r²SCAN ΔSCF run on monoclinic HfO2, S dopant on an O site complexed with a F dopant on an O site, charge -1, on the O site with 3 Hf at 2.04 to 2.14 Å, atom: F with 3 Hf at 2.12 to 2.36 Å, 5 O at 2.47 to 2.68 Å and 1 S at 2.65 Å, part of the defect (remark: such values missed their lab check, which had only other elements) finished: F 1s BE shift referenced to the fluorine-on-oxygen defect with charge +1 = -1.29 eV, initial-state contribution to the F 1s core-level shift relative to substitutional F on the O site in charge state +1 = -1.06 eV, F 1s XPS shift due to final-state effects (referenced to fluorine substituting for oxygen in the +1 charge state) = -0.23 eV
DFT (r2SCAN) run on oxygen-vacancy–chlorine complex near the interface of an amorphous HfO2 film on amorphous InGaZnO4, in the amorphous HfO2, 5.7 Å away from interface 1 (remark: one site in one model; a metastable level in HSE06; the passivant doesn't stay bonded at the defect; the defect moves or rebonds away from this site; includes a wider rearrangement of the stack; its depth differs with its charge; the same calculation in HSE06 missed its lab check) finished: ε(+3/+2) − E_VBM, a-InGaZnO4 = 0.92 eV
r²SCAN molecular dynamics run on cristobalite (α) SiO2(101) holding 4.9 OCH3 per nm², one impact of a neutral 25 eV Ar atom, incident normal to the surface, aimed at a point 0.1 Å from the highest Si atom, on a line 1.24 Å from H 1.9 Å above the top and 1.33 Å from C 0.8 Å above the top, slab at 0 K, depths below the host's highest atom, with negative values above it (remark: the total energy wasn't well conserved; one trajectory, not a mean) finished: potential energy change at 1.2 fs = -0.01 eV, potential energy change at 7.1 fs = 0.06 eV, potential energy change at 13 fs = 0.55 eV, potential energy change at 19 fs = 1.79 eV, potential energy change at 25.2 fs = 3.35 eV, potential energy change at 33 fs = 6.96 eV
LAK on r²SCAN geometries run on amorphous ternary oxide containing gallium and zinc in a mole ratio of 2 to 1, O atom (bonded to 3 Ga; 2.96 Å from the defect) at interstitial H (charge +1; as a hydroxyl; nearest metals Zn at 2.4 Å, Ga at 2.4 Å, Ga at 2.6 Å, Zn at 2.6 Å and Ga at 2.8 Å) (remark: such values missed their lab check; a learned potential made the glass; includes a lasting rearrangement of the glass; the sign means little, as η is near 1) finished: NQCC C_Q for ¹⁷O = 4.98 MHz
r²SCAN+rVV10//rev-vdW-DF2 run on Al(CH3)2Cl adsorbed on Al-terminated θ-CuAl2(001) precovered with 2.2 dmap per nm², 1.83 nm² cell, dmap: 1-dimethylamino-2-propoxide (remark: the same calculation in rev-vdW-DF2 missed its lab check on clean surfaces; the surface itself rearranges) finished: ΔE_ads (negative for stable adsorption) = -1.51 eV
hybrid DFT (HSE06) run on h-BN (#194), Be dopant on a B site complexed with an Al dopant on a B site, at the measured lattice, charge +1, spin 1, about C1 symmetry, nucleus: N with 2 B at 1.42 to 1.44 Å and 1 Al at 1.78 Å, 2.83 Å from the atom with the most spin finished: integrated p spin density inside the atomic PAW sphere = 0.144 electrons
LAK on r²SCAN geometries run on amorphous oxide with a metal composition of In:Ga:Zn = 4:1:1, O atom (bonded to 1 In and 2 Ga; 2.21 Å from the defect) at interstitial H (charge +1; as a hydroxyl; nearest metals Zn at 2.4 Å, Zn at 2.5 Å, In at 2.6 Å, Ga at 2.6 Å and Ga at 2.8 Å) (remark: such values missed their lab check; a learned potential made the glass) finished: NQCC C_Q for ¹⁷O = 5.16 MHz
DD-PBE0 on HSE06 geometries run on GaN, Ca dopant on a Ga site complexed with a B dopant on a Ga site, charge 0, spin 1/2, about Cs symmetry, nucleus: Ga with 4 N at 1.92 to 2.02 Å, 5.25 Å from the atom with the most spin, mean of 2 alike (remark: the isotropic part lacks core polarization) finished: gallium-69 contact hyperfine constant = -9.11 MHz, dipolar hyperfine coupling T(⁶⁹Ga) (A∥ = A_iso + 2T) = 0.71 MHz
r²SCAN on HSE06 geometries run on HfZrO4 (#7), Ta dopant on a Hf site complexed with a N dopant on an O site, polar orthorhombic phase, Hf and Zr in alternate (001) planes, charge -1, spin 1/2, on the O site with 2 Hf and 2 Zr at a mean 2.19 Å, about C1 symmetry, nucleus: O with 1 Hf at 2.13 Å, 2 Zr at 2.13 to 2.19 Å and 1 Ta at 2.24 Å, 2.24 Å from the atom with the most spin finished: ¹⁷O quadrupole coupling constant = 0.69 MHz, N↑ − N↓ in the atom's Voronoi cell = 0.044 electrons
r²SCAN-D4//ωB97X-D3(BJ) run on gas-phase electron-attachment dissociation of SiF3[N(SiMe3)2] into SiF3 + [N(SiMe3)2]⁻, hmds: bis(trimethylsilyl)amido (remark: not checked against measurements) finished: 0 K thermochemical threshold energy = 2.58 eV
PBEsol on r²SCAN geometries run on HfC (#225), In diffusion by exchange with a vacancy, substitutional on the Hf site, paired with V_Hf (remark: the same calculation in r2SCAN missed its lab check; a lower resting form isn't counted; a lower path may be missing) finished: activation energy for diffusion with a frozen-in vacancy concentration = 3.02 eV
HSE06 ΔSCF on r²SCAN+rVV10 geometries run on pristine (-111) facet of m-ZrO2, N atom (bonded to 2 C and Si) of intact adsorbed SiH2(NEt2)2, adsorbate coverage of 0.75 per nm² (remark: not checked against measurements) finished: N 1s CLS vs. N bonded to 2 C and Si in gaseous SiH2[N(C2H5)2]2 = -0.46 eV
PBEsol with spin–orbit coupling + Landauer transport run on Si at the Σ19 (116)[1-10] symmetric tilt grain boundary in bcc W, substituting for W, 3.23 solute atoms per nm² (remark: the same calculation in r2SCAN missed its lab check on pure metals' clean boundaries; the functionals differ widely on the added resistance; may not be converged) finished: change in specific resistance relative to the clean grain boundary = 0.2 fΩ m², ASR (area-specific resistance) = 1.62 fΩ m², average electron reflection coefficient = 56.8 %, ballistic Landauer conductance per unit area = 0.3509 ×10¹⁵ S/m²
PBE0-D3(BJ)/SMD//B3LYP-D4 run on the aqueous cleavage of the Hf-N bond of HfF3-NHHf(OH)3 (a cluster model of the oxidised surface of a nitride of Hf) by HF2⁻, 3 further explicit waters, etchant at 1 mol/L, a path on which the metal first binds the new group (remark: this method missed its lab check; the change with temperature is unreliable; the metal has fewer neighbors than in many solids, so may react far more easily than its film; the metal may hold too few waters; ωB97M-V's barriers on metals are below measured ones; forms with a further bridge, which can be much lower, were left out) finished: log10(k_Eyring/s⁻¹) per bond at 80 °C with 1 mol/L etchant = 2.4
LC-ωPBE-D3(BJ)/SMD//B3LYP-D4 run on H3PO4-promoted hydrolytic scission of the Si–O bond of SiF2-O in the cyclic cluster SiF2O(SiH2O) modelling strained SiO2, in water, with 3 extra explicit water molecules and 1 M etchant, via an associative route (remark: this method missed its lab check; no saddle was found, so a constrained structure stands in for it; in ωB97M-V/SMD it lies below a neighboring minimum, so is no barrier from that side) finished: ΔG_TS1 relative to the sum of the isolated reactants (Si–O bond making, T = 25 °C) = 27.3 kJ/mol
HISS run on W on Si's site near the interface of pseudomorphic Si0.75Ge0.25 on Si(001), 2.0 Å into the Si from interface 1, at a site bonded to 4 Si (remark: one site in one model; shallow levels aren't counted) finished: stable charge state at the VBM of Si0.75Ge0.25 = 0.00 e, thermodynamically stable charge state at E_F = E_CBM in Si0.75Ge0.25 = -1 e